DFT results

compound  space group  system  method  remark  result
TiSSe  No. 187  -  optB88-vdW  doubtful  DOS within ~0.2 eV of E_F 0.316 states/eV per atom
InBNP  No. 8  -  DFT (PBEsol)  -  In-site bond distance averaged over the first neighbor shell 2.246 Å
Th2BiN2  I4/mmm  at 2 GPa  DFT-LDA  -  calculated electronic band gap 0.00 eV
Pb2AlNbO6  No. 123  -  HSE06@PBE  -  calculated minimum direct band gap 2.479 eV
GeSiO4  Imm2  at 2.5 GPa  HSE06@PBE  -  calculated minimum direct band gap 6.276 eV
Pb2MgS2Se  No. 156  -  revPBE  -  harmonic mean of the directional hole effective masses 0.244 m_e
ScAl4GaN6  No. 156  -  DFT-LDA  -  K_0 196 GPa
Au2AlSn  No. 187  -1.5% uniaxial strain along [0001]  revPBE  without LO-TO splitting  ω_max(Γ) 184 1/cm